Calculated properties

At the PBEsol level, V2AlC in #166 shows a V/N of 12.0 Å³/atom.